Simulation summary

compound & space group & system & theory & remark & result & experiment \\
\hline
Bi$_{14}$MoO$_{24}$ & P1 & - & G0W0@r²SCAN & - & electrons' onset of fast impact ionisation by G0W0 6.81 eV; calculated band gap by G0W0, as the ionisation rates use it 4.37 eV; holes' onset of fast impact ionisation by G0W0 6.8 eV; lifetime of electrons 15 eV above the conduction bottom by G0W0 0.86 fs & - \\
chalcopyrite CuGaTe$_{2}$ & - & - & r²SCAN & - & lattice thermal conductivity in its best direction at 300 K by the Boltzmann equation in r2SCAN 11.88 W/(m K) & - \\
half-Heusler BiNiSc & F-43m & (110) facet, without spin polarization & r²SCAN+rVV10 & - & work function 3.8 eV & - \\
HgMgP$_{4}$Sn$_{2}$ & I-4 & (114) facet & r²SCAN+rVV10 & - & surface energy 0.9 J/m² & - \\
spinel CdCr2O4 & Fd-3m & - & r²SCAN+U & - & shear modulus 60 GPa; Young's modulus 162 GPa & - \\
BaCu2Sb2 & P4/nmm & - & r²SCAN, with independent particles & - & film's extinction coefficient k at 365 nm 2.60; film's refractive index n at 365 nm 2.46 & - \\
BiCa$_{2}$In$_{5}$ & Pbam & - & r²SCAN & - & calculated band gap 0.0 eV & - \\
wurtzite InP & - & - & Boltzmann equation in r²SCAN+rVV10 & - & share of the lattice thermal conductivity that is tunnelling between modes at 300 K by the Boltzmann equation in r2SCAN 0.08 %; ratio of the best direction's lattice thermal conductivity to the worst's at 300 K by the Boltzmann equation in r2SCAN 1.02; lattice thermal conductivity in its worst direction at 300 K by the Boltzmann equation in r2SCAN 58.33 W/(m K); mean width of the phonons, as a share of their frequency, at 300 K by the Boltzmann equation in r2SCAN 0.26 %; mean lattice thermal conductivity at 300 K by the Boltzmann equation in r2SCAN 58.81 W/(m K); mean lattice thermal conductivity in r2SCAN with dispersion forces at 300 K in grains of 20 nm 5.15 W/(m K) & InP (zincblende, F-43m): thermal conductivity = 0.7 W/(cm K) (300 K) \\
B2 GaRu & Pm-3m & - & r²SCAN & - & phonon-limited resistivity at 300 K along the best direction in r2SCAN, with any correction for spin-orbit coupling 10.50 μΩ cm & - \\
Au$_{4}$NaSr$_{2}$ & P-1 & - & r²SCAN & - & spin polarisation of the current, negative for the minority spin 0.00 %; lowest plasma frequency of any direction 2.68 eV; highest plasma frequency of any direction 4.08 eV; resistivity times mean free path 29.0 10⁻¹⁶ Ω m²; resistivity times mean free path, along the best axis 19.0 10⁻¹⁶ Ω m²; resistivity times mean free path, along the worst axis 40.9 10⁻¹⁶ Ω m² & - \\
Pt$_{2}$Sr$_{3}$ & R-3 & - & r²SCAN+rVV10 & - & density 7.44 g/cm³; energy above competing phases -15 meV/atom; cohesive energy 4.38 eV/atom; states at Fermi level 0.39 per eV per atom & - \\
OZr$_{2}$ & P312 & (10-11) facet & r²SCAN & - & surface energy 1.9 J/m² & - \\
Zn2Ge2SbAs3 & C2 & - & HSE06 & - & volume 24 Å³ per atom & - \\
Sn$_{3}$Te$_{4}$ & Pm-3m & (221) facet & r²SCAN+rVV10 & perhaps lowered by a distortion & surface energy 0.2 J/m² & - \\
CrB-type BNb & Cmcm & - & r²SCAN & - & resistivity at 300 K of a square wire 8 nm wide in r2SCAN, with any correction for spin-orbit coupling 24.0 μΩ cm; Drude lifetime of the electrons at 300 K in r2SCAN, with any correction for spin-orbit coupling 21.0 fs; phonon-limited resistivity at 77 K by Ziman's formula in r2SCAN, with any correction for spin-orbit coupling 0.62 μΩ cm; plasma energy in r2SCAN, with any correction for spin-orbit coupling 4.90 eV; rise of the phonon-limited resistivity with temperature at 300 K in r2SCAN, with any correction for spin-orbit coupling 0.455 % per K; ratio of the highest to the lowest resistivity by direction 1.53 & - \\
CuPZr$_{4}$ & P4/mcc & (112) facet & r²SCAN & - & surface energy 1.8 J/m² & - \\